Calculated properties

hexagonal IrLi$_{4}$N$_{2}$ [P6$_{3}$/mmc]
functional: r2SCAN with the coupling to phonons
Sommerfeld coefficient γ in r2SCAN: 5.07 mJ/(mol K²)

trigonal ScYO$_{2}$S [P3m1]
functional: DFT-r2SCAN
shear modulus: 71 GPa
Young's modulus: 181 GPa

rhombohedral Re$_{2}$Cr$_{3}$C$_{4}$ [R3m]
functional: DFT-r2SCAN
volume: 9.4 Å³/atom

triclinic Ti$_{2}$HgO$_{5}$ [P$\bar{1}$]
functional: r2SCANh
formation energy: -2.63 eV/atom

calcite-type CrBO$_{3}$, temperature: 300, grain: 20
functional: DFT-r2SCAN
share of the heat-carrying phonons' scattering that is by four-phonon collisions at 300 K by the Boltzmann equation in r2SCAN: 2.4 %
free path beyond which half of the heat is carried at 300 K by the Boltzmann equation in r2SCAN: 74.6 nm

orthorhombic RhCoFe$_{2}$ (100) [Pmma]
functional: DFT-r2SCAN
surface energy: 2.27 J/m2

cubic WCu$_{3}$O$_{6}$ [Pa$\bar{3}$], temperature: 300
functional: Boltzmann equation in r2SCAN+U
mean width of the phonons, as a share of their frequency, in r2SCAN+U at 300 K: 5.9 %
share of the lattice thermal conductivity that is tunnelling between modes in r2SCAN+U at 300 K: 33 %

monoclinic LuNaF$_{4}$ [C2/m]
functional: DFT-r2SCAN
net magnetic moment: 0.00 μB/atom

trigonal Y$_{3}$CaO$_{2}$N$_{2}$ [P3m1]
functional: r2SCAN, for the best-conducting or the mean polarisation
photon energy at which transitions between bands give an ε2 of 1 for the best-conducting or the mean polarisation: 1.47 eV
energy of the lowest plasmon for the best-conducting or the mean polarisation: 0.89 eV

monoclinic NOPF$_{6}$ [Pc]
functional: BSE on r2SCAN
linear dichroism of the O K edge: 10.41 Mb
depth of the O K edge's first peak under the conduction band by the Bethe-Salpeter equation: 8.0 eV

monoclinic Nb$_{2}$Cs$_{3}$SbO$_{6}$F$_{6}$ (010) [P2/c]
functional: DFT-r2SCAN
surface energy: 0.34 J/m2

hexagonal ordered NbSe$_{0.25}$S$_{0.75}$ [P$\bar{6}$m2]
functional: DFT-PBEsol
bulk modulus: 184 GPa

2H-GaAs (10$\bar{1}$0)
functional: r2SCAN+rVV10
ionization energy: 5.09 eV
experimental value: GaAs (F-43m): ionisation energy = 5.5 eV (photoemission threshold)

BeZn2SiAsPSe2 [Pmm2], temperature: 300
functional: DFT-r2SCAN
lattice thermal conductivity along c at 300 K by the Boltzmann equation in r2SCAN: 14.17 W/(m K)

monoclinic Mo$_{2}$ZrN$_{4}$ [Cc], temperature: 300
functional: DFT-r2SCAN
lattice thermal conductivity along c at 300 K by the Boltzmann equation in r2SCAN: 25.16 W/(m K)

GdCuO2 [R-3m]
functional: r2SCAN+U
shear modulus: 32 GPa
Young's modulus: 89 GPa